MACE-MPA-0 (machine-learned potential) gives Ca3CdC4O12 (P-1) (remark: doubtful: the cell and its end members may not have kept one structure) an excess enthalpy over a mechanical mixture of Pnma CaCO3 and Pnma CdCO3 of 1.521 meV/atom.